DFT results

Q: What does PBEsol on r2SCAN geometries give for an excess Sb atom in non-crystalline ZrB2 (largest interstitial voids as initial sites, relaxed, arithmetic mean over sites) (remark: not checked against measurements; a learned potential made the glass)?
A: The solution energy referenced to bulk Sb is 1.85 eV.

Task: estimate the HSE06 result for Al on Zr's site next to a vacancy of O in HfZrO4 [Pc] (polar orthorhombic phase, Hf and Zr in alternate (001) planes, charge 0, spin 1/2, on the O site with 2 Hf and 2 Zr at a mean 2.19 Å, about C1 symmetry, nucleus: O with 2 Hf at 2.14 to 2.23 Å and 2 Zr at 2.16 to 2.24 Å, 2.24 Å from the atom with the most spin).
Answer: a_iso(¹⁷O) -8.26 MHz, ¹⁷O anisotropic HFCC A_aniso (A∥ = A_iso + 2A_aniso) -3.51 MHz, electric quadrupole interaction constant eQV_zz/h of O-17 -1.28 MHz, EFG asymmetry parameter η 0.35, Voronoi spin population of the atom 0.055 electrons and net s-electron spin within the atom's projector augmented-wave sphere 0.001 electrons

Task: estimate the PW6B95-D3(BJ)//ωB97X-D3(BJ) result for the gas-phase ligand exchange Ru(CH3)2Cl2 + Al(CH3)3 → Ru(CH3)3Cl + Al(CH3)2Cl (remark: not checked against measurements).
Answer: enthalpy change of the reaction at 298 K -80.1 kJ mol⁻¹

Task: estimate the LC-ωPBE-D3(BJ)/SMD//B3LYP-D4 result for the aqueous oxidation of the Si-Si bond of SiHF2-SiH3 (a cluster model of silicon) by HO2⁻ (3 further explicit waters, etchant at 1 mol/L, a second alternative to the lowest path found, multistep oxidation) (remark: this method missed its lab check; rough, as a constrained structure stands in for a saddle).
Answer: Gibbs free energy barrier at 25 °C (largest rise from the reactants or any preceding minimum) 52.2 kJ mol⁻¹

Q: What does HISS give for a vacancy–silicon defect pair (V_C–Si_C) in diamond (carbon) (spin state with total moment 2 μB for defect charge 0 and 1 μB for defect charge -1) (remark: this method missed its lab check)?
A: The (-1/0) defect level above the top of the valence band is 1.73 eV and the (-1/0) defect level below the bottom of the conduction band is 4.29 eV.

Q: What does r2SCAN+rVV10 give for a single Ta adatom at an A step (with a square microfacet) of Re(0001) (remark: this method missed its lab check on metal adatoms)?
A: The step-foot adsorption energy, E_ads = E(slab+atom) − E(slab) − E(atom) is -8.714 eV.

Task: estimate the RPBE//rev-vdW-DF2 result for CH3OH* + I* → CH3O* + HI* on Mo(321) predosed to 5.4 I per nm² (slab cell with a surface area of 1.11 nm²).
Answer: E_a relative to separately adsorbed reactants 0.54 eV and E_a of the reverse step, with the products adsorbed apart as the reference 0.69 eV

Task: estimate the PBEsol result for polar orthorhombic (Pca21) HfO2 with Lu on 6.25% of the cation sites and compensating vacancies on 1.56% of the O sites (clamped to the polar phase's (001) plane at -2% biaxial strain, in its own lowest orientation, one quasi-random Hf30Lu2O63 cell) (remark: not checked against measurements).
Answer: energy above the polar Pca2_1 film -24.2 meV per formula unit